Calculated properties

SrYAuSe3 in P21/m; r2SCAN + spin-orbit coupling (remark: The undoped crystal's own electrons and holes change the coefficient by 10 μV/K or more up to 10¹⁹ per cm³ at 600 K and up to 10¹⁹ at 900 K, and the second set's often at heavier doping and lower temperature too. Those values, of which some even have their sign reversed, hang on the gap, and on giving electrons and holes the same relaxation time. r2SCAN usually makes a gap too narrow. HSE06 gives these bands a gap of 0.91 eV); intrinsic carrier concentration ni at T = 300 K 5.9e+15 per cm³; intrinsic carrier concentration ni at T = 600 K 1e+18 per cm³; intrinsic carrier concentration ni at T = 900 K 7.4e+18 per cm³
Zr6O11 in Pmm2; HSE06 + spin-orbit coupling; intrinsic carrier concentration ni at T = 600 K 3.1e+15 per cm³; intrinsic carrier concentration ni at T = 900 K 2.1e+17 per cm³
orthorhombic YZnInSe3 in Cmcm, No. 63; r2SCAN + spin-orbit coupling; intrinsic carrier concentration ni at T = 900 K 2.5e+15 per cm³
HgCdTe2 in Cm; HSE06 + spin-orbit coupling; intrinsic carrier concentration ni at T = 300 K 2.6e+14 per cm³; intrinsic carrier concentration ni at T = 600 K 7e+16 per cm³; intrinsic carrier concentration ni at T = 900 K 6.1e+17 per cm³
monoclinic ordered Sn0.25Ge0.75S in Pm, No. 6; r2SCAN + spin-orbit coupling (remark: The undoped crystal's own electrons and holes change the coefficient by 10 μV/K or more up to 10¹⁸ per cm³ at 900 K, and the second set's often at heavier doping and lower temperature too. Those values hang on the gap, and on giving electrons and holes the same relaxation time. r2SCAN usually makes a gap too narrow. HSE06 gives these bands a gap of 1.45 eV); intrinsic carrier concentration ni at T = 600 K 1.1e+15 per cm³; intrinsic carrier concentration ni at T = 900 K 1.1e+17 per cm³
orthorhombic BiSbS3 in Pnma, No. 62; HSE06 + spin-orbit coupling; intrinsic carrier concentration ni at T = 900 K 4.5e+16 per cm³
BaCu4S3 in Cmcm; r2SCAN + spin-orbit coupling (remark: The undoped crystal's own electrons and holes change the coefficient by 10 μV/K or more up to 10¹⁸ per cm³ at 300 K, up to 10¹⁹ at 600 K and up to 10²⁰ at 900 K, and the second set's often at heavier doping and lower temperature too. Those values, of which some even have their sign reversed, hang on the gap, and on giving electrons and holes the same relaxation time. r2SCAN usually makes a gap too narrow. HSE06 gives these bands a gap of 0.88 eV); intrinsic carrier concentration ni at T = 300 K 2.3e+17 per cm³; intrinsic carrier concentration ni at T = 600 K 4.4e+18 per cm³; intrinsic carrier concentration ni at T = 900 K 1.6e+19 per cm³
rhombohedral zinc phosphorus triselenide (Zn2P2Se6) in R-3, No. 148; r2SCAN + spin-orbit coupling; intrinsic carrier concentration ni at T = 900 K 2.1e+15 per cm³
monoclinic YCu2ScTe4 in P2/m, No. 10; HSE06 + spin-orbit coupling; intrinsic carrier concentration ni at T = 300 K 3.8e+14 per cm³; intrinsic carrier concentration ni at T = 600 K 1.5e+17 per cm³; intrinsic carrier concentration ni at T = 900 K 1.6e+18 per cm³
tetragonal Al2BiSb in I-42d, No. 122; r2SCAN + spin-orbit coupling (remark: The undoped crystal's own electrons and holes change the coefficient by 10 μV/K or more up to 10¹⁸ per cm³ at 900 K, and the second set's often at heavier doping and lower temperature too. Those values hang on the gap, and on giving electrons and holes the same relaxation time. r2SCAN usually makes a gap too narrow. HSE06 gives these bands a gap of 0.86 eV); intrinsic carrier concentration ni at T = 600 K 1.2e+16 per cm³; intrinsic carrier concentration ni at T = 900 K 3.9e+17 per cm³
chalcopyrite copper gallium selenide; r2SCAN + spin-orbit coupling (remark: The undoped crystal's own electrons and holes change the coefficient by 10 μV/K or more up to 10¹⁸ per cm³ at 600 K and up to 10¹⁹ at 900 K, and the second set's often at heavier doping and lower temperature too. Those values, of which some even have their sign reversed, hang on the gap, and on giving electrons and holes the same relaxation time. r2SCAN usually makes a gap too narrow. HSE06 gives these bands a gap of 1.30 eV); intrinsic carrier concentration ni at T = 300 K 8.3e+13 per cm³; intrinsic carrier concentration ni at T = 600 K 6.3e+16 per cm³; intrinsic carrier concentration ni at T = 900 K 8.4e+17 per cm³
tetragonal RbBa4Sb3O in I4/mcm, No. 140; HSE06 + spin-orbit coupling; intrinsic carrier concentration ni at T = 900 K 4.6e+16 per cm³
tetragonal AgHg2BSe4 in I-4, No. 82; HSE06 + spin-orbit coupling; intrinsic carrier concentration ni at T = 300 K 1.8e+13 per cm³; intrinsic carrier concentration ni at T = 600 K 2.6e+16 per cm³; intrinsic carrier concentration ni at T = 900 K 4.6e+17 per cm³
AgIn3Sb2Te2 in P-4m2; HSE06 + spin-orbit coupling; intrinsic carrier concentration ni at T = 300 K 6.3e+15 per cm³; intrinsic carrier concentration ni at T = 600 K 2.9e+17 per cm³; intrinsic carrier concentration ni at T = 900 K 1.5e+18 per cm³
monoclinic Ag2In2Se3S in C2, No. 5; r2SCAN + spin-orbit coupling (remark: The undoped crystal's own electrons and holes change the coefficient by 10 μV/K or more up to 10¹⁸ per cm³ at 600 K and up to 10¹⁹ at 900 K, and the second set's often at heavier doping and lower temperature too. Those values, of which some even have their sign reversed, hang on the gap, and on giving electrons and holes the same relaxation time. r2SCAN usually makes a gap too narrow. HSE06 gives these bands a gap of 1.15 eV); intrinsic carrier concentration ni at T = 600 K 3.4e+16 per cm³; intrinsic carrier concentration ni at T = 900 K 6e+17 per cm³
CrP2 in C2/m; r2SCAN + spin-orbit coupling (remark: The undoped crystal's own electrons and holes change the coefficient by 10 μV/K or more up to 10²¹ per cm³ at 300 K, up to 10²¹ at 600 K and up to 10²¹ at 900 K, and the second set's often at heavier doping and lower temperature too. Those values hang on the overlap, and on giving electrons and holes the same relaxation time. r2SCAN can close a real gap. HSE06 gives these bands no gap); intrinsic carrier concentration ni at T = 300 K 1.6e+21 per cm³; intrinsic carrier concentration ni at T = 600 K 1.7e+21 per cm³; intrinsic carrier concentration ni at T = 900 K 1.8e+21 per cm³
BeSnAsP in I212121; HSE06 + spin-orbit coupling; intrinsic carrier concentration ni at T = 900 K 1.3e+16 per cm³
orthorhombic BiGaS3 in Ama2, No. 40; r2SCAN + spin-orbit coupling; intrinsic carrier concentration ni at T = 900 K 9.8e+15 per cm³
triclinic Cu3AuS2 in P1, No. 1; HSE06 + spin-orbit coupling; intrinsic carrier concentration ni at T = 600 K 7.5e+14 per cm³; intrinsic carrier concentration ni at T = 900 K 5.5e+16 per cm³
In2AsP in I-42d; r2SCAN + spin-orbit coupling (remark: The undoped crystal's own electrons and holes change the coefficient by 10 μV/K or more up to 10¹⁸ per cm³ at 600 K and up to 10¹⁹ at 900 K, and the second set's often at heavier doping and lower temperature too. Those values hang on the gap, and on giving electrons and holes the same relaxation time. r2SCAN usually makes a gap too narrow. HSE06 gives these bands a gap of 0.88 eV); intrinsic carrier concentration ni at T = 300 K 4.5e+13 per cm³; intrinsic carrier concentration ni at T = 600 K 3.3e+16 per cm³; intrinsic carrier concentration ni at T = 900 K 4.1e+17 per cm³
orthorhombic BaCaMgSbP in Cmc21, No. 36; r2SCAN + spin-orbit coupling (remark: The undoped crystal's own electrons and holes change the coefficient by 10 μV/K or more up to 10¹⁸ per cm³ at 900 K, and the second set's often at heavier doping and lower temperature too. Those values hang on the gap, and on giving electrons and holes the same relaxation time. r2SCAN usually makes a gap too narrow. HSE06 gives these bands a gap of 1.19 eV); intrinsic carrier concentration ni at T = 600 K 4e+15 per cm³; intrinsic carrier concentration ni at T = 900 K 1.9e+17 per cm³
WCoB in Pnma; HSE06 + spin-orbit coupling; intrinsic carrier concentration ni at T = 300 K 1.2e+21 per cm³; intrinsic carrier concentration ni at T = 600 K 1.3e+21 per cm³; intrinsic carrier concentration ni at T = 900 K 1.5e+21 per cm³
triclinic MoTe4Br in P-1, No. 2; r2SCAN + spin-orbit coupling (remark: The undoped crystal's own electrons and holes change the coefficient by 10 μV/K or more up to 10¹⁹ per cm³ at 900 K, and the second set's often at heavier doping and lower temperature too. Those values, of which some even have their sign reversed, hang on the gap, and on giving electrons and holes the same relaxation time. r2SCAN usually makes a gap too narrow. HSE06 gives these bands a gap of 1.29 eV); intrinsic carrier concentration ni at T = 600 K 2.2e+16 per cm³; intrinsic carrier concentration ni at T = 900 K 9.5e+17 per cm³
tetragonal MgGa2SiAs4 in I-42m, No. 121; r2SCAN + spin-orbit coupling; intrinsic carrier concentration ni at T = 600 K 3.4e+14 per cm³; intrinsic carrier concentration ni at T = 900 K 3.3e+16 per cm³
Y3BiO6 in Cmc21; r2SCAN + spin-orbit coupling; intrinsic carrier concentration ni at T = 900 K 3.1e+15 per cm³
cubic K4CaU3O12 in Im-3m, No. 229; r2SCAN + spin-orbit coupling; intrinsic carrier concentration ni at T = 900 K 1.8e+16 per cm³
orthorhombic InSbSe3 in Cmc21, No. 36; HSE06 + spin-orbit coupling; intrinsic carrier concentration ni at T = 300 K 7.8e+13 per cm³; intrinsic carrier concentration ni at T = 600 K 8.2e+16 per cm³; intrinsic carrier concentration ni at T = 900 K 1.3e+18 per cm³
Sr4(CN2)N2 in Pnma; r2SCAN + spin-orbit coupling (remark: The undoped crystal's own electrons and holes change the coefficient by 10 μV/K or more up to 10¹⁸ per cm³ at 900 K, and the second set's often at heavier doping and lower temperature too. Those values hang on the gap, and on giving electrons and holes the same relaxation time. r2SCAN usually makes a gap too narrow. HSE06 gives these bands a gap of 2.14 eV; The holes are so heavy that they may hop rather than move in bands, which the calculation assumes); intrinsic carrier concentration ni at T = 900 K 2e+16 per cm³
BiAsTeSe2 in R3m; r2SCAN + spin-orbit coupling (remark: The undoped crystal's own electrons and holes change the coefficient by 10 μV/K or more up to 10¹⁸ per cm³ at 300 K, up to 10¹⁹ at 600 K and up to 10²⁰ at 900 K, and the second set's often at heavier doping and lower temperature too. Those values, of which some even have their sign reversed, hang on the gap, and on giving electrons and holes the same relaxation time. r2SCAN usually makes a gap too narrow. HSE06 gives these bands a gap of 0.24 eV); intrinsic carrier concentration ni at T = 300 K 1.6e+17 per cm³; intrinsic carrier concentration ni at T = 600 K 2.6e+18 per cm³; intrinsic carrier concentration ni at T = 900 K 1.2e+19 per cm³
Cs2PbCl6 in Fm-3m; r2SCAN + spin-orbit coupling; intrinsic carrier concentration ni at T = 900 K 1.1e+16 per cm³
orthorhombic MgCdTeSe in I212121, No. 24; r2SCAN + spin-orbit coupling; intrinsic carrier concentration ni at T = 900 K 1.1e+15 per cm³
Ca4PNSe in Cmcm; HSE06 + spin-orbit coupling; intrinsic carrier concentration ni at T = 900 K 1.3e+15 per cm³